BaAu2SnS4 (barium gold tin sulfide) (#20), Bi(Sn) defect, 1-in-4 replacement | optB86b-vdW (remark: doubtful: it includes the strain energy of another functional's geometry) | substitutional energy 1.17 eV
Ba6GaSb2 (barium gallium antimonide) (#157), H(i)⁰ defect, 27-site supercell | r²SCAN+SOC | D(E) averaged from about 0.4 eV below to about 0.4 eV above E_F 0.754 states/eV per atom
Sb3Sc4Te (#65), V(Sb)⁰ defect (site 1 of 2), 32-site supercell | r²SCAN | D(E) averaged from about 0.4 eV below to about 0.4 eV above E_F 0.419 states/eV per atom
Mn3Fe8Si5 (manganese iron silicide) (#221), Ge(Si) defect (site 3 of 3), 20% Ge doping | PBEsol | D(E) averaged from about 0.4 eV below to about 0.4 eV above E_F 0.683 states/eV per atom | spin polarization P close to the Fermi level 77.57 % | net μ_spin per cell 9.005 Bohr magnetons | maximum spin magnetic moment on a single atom 2.573 Bohr magnetons
TaSn4Se10 (tantalum tin selenide) (#164), Nb(Sn) defect (site 2 of 2), 1-in-12 replacement | r²SCAN+D3(BJ) | unit cell dimension a 3.760 Å | c lattice constant 31.08 Å | mean distance between the dopant and its 6 nearest neighbours 2.601 Å | ΔV_atom/V_atom -0.301 %
molybdenum (#229), Cd(Mo) defect, 1-in-32 replacement | LDA (remark: doubtful) | D(E) averaged from about 0.4 eV below to about 0.4 eV above E_F 0.643 states/eV per atom
Y2FeZnC (yttrium iron zinc carbide) (#123), Cu(Fe) defect, 1-in-6 replacement | r²SCAN | substitutional energy 0.33 eV
intermetallic Sr2MgAg (#123), Zn(Mg) defect, 1-in-8 replacement | HSE06 (remark: doubtful: it includes the strain energy of another functional's geometry) | substitutional energy -0.15 eV
intermetallic Zr2InGa2 (#127) | SOGGA11 | D(E) averaged from about 0.4 eV below to about 0.4 eV above E_F 0.529 states/eV per atom
barium aluminum oxide (#40) | SevenNet-l3i5 (machine-learned potential) | formation energy per atom -3.07 eV atom⁻¹; vs lab value: BaAl2O4 (hexagonal, P63): formation enthalpy -2324.2 kJ/mol (298 K)
GdAgSi (P-62m) | r²SCAN (remark: without LO-TO splitting) | highest optical phonon frequency at Γ 276 cm-1
WNi3Zn2 (P4/mmm), (110) surface, 5.6 Å film | HSE06 | electron work function 4.40 eV
Y4Cu4O4Se3S (I4mm) | r²SCAN | m_h* (harmonic average over directions) 0.716 m0 | ΔE_mix vs. P4/nmm YCuOSe and P4/nmm YCuOS 1.227 meV per atom
cobaltous oxide(11-20) surface (#186), thickness t = 8.6 Å | LDA (remark: not the ground state) | magnetic moment per atom 0.75 Bohr magnetons per atom
Ba3Y2MoO9 (barium yttrium molybdenum oxide) (#164), V(Ba)⁰ defect (site 1 of 2), 30-site supercell | DD-r²SCANH | computed largest energy gap near the Fermi level 1.719 eV | computed E_LUMO − E_HOMO 0.000 eV | net μ_spin per cell 2 Bohr magnetons | maximum spin magnetic moment on a single atom 0.397 Bohr magnetons
intermetallic VWPd4(110) surface (#123), thickness t = 5.8 Å | PBEsol | D(E) averaged from about 0.2 eV below to about 0.2 eV above E_F 0.957 states/eV per atom
InCdGaF6 (P312), Cl substituting for F, 1 in 18 | r²SCAN | unit cell dimension a 5.606 Å | c lattice constant 5.778 Å | mean separation between the doped site and its nearest neighbour (NN) 2.407 Å | ΔV_atom/V_atom 3.163 %
intermetallic Ta2Co (#140), Pd(Co) defect, 1-in-8 replacement | BEEF-vdW | substitutional energy 0.60 eV
Nb6SnSe8 (niobium tin selenide) (#147), Br(Se) defect (6-fold site), 1-in-16 replacement | PBEsol | unit cell dimension a 9.945 Å | c lattice constant 3.455 Å | mean distance between the dopant and its 6 nearest neighbours 2.758 Å | ΔV_atom/V_atom 0.907 %
intermetallic CaMgIn (#139), Cd(Mg) defect, 1-in-10 replacement | HSE06 | D(E) averaged from about 0.4 eV below to about 0.4 eV above E_F 0.485 states/eV per atom
Rb2AuCl (rubidium gold chloride) (#166), (10-10) facet, thickness t = 5.4 Å | r²SCAN | ionization energy 4.51 eV
chromium selenide bromide, freestanding sheet | HISS | electron affinity (EA) 5.18 eV
Cd2Hg2STe3 (#160) | r²SCAN | computed E_LUMO − E_HOMO 0.000 eV
intermetallic Ta2Nb5 (#12), Ti(Nb) defect (next to 9 Nb and 5 Ta), 1-in-20 replacement | r²SCAN | unit cell dimension a 9.891 Å | lattice parameter b 4.673 Å | c lattice constant 5.473 Å | mean distance between the dopant and its 14 nearest neighbours 3.045 Å | ΔV_atom/V_atom -0.223 %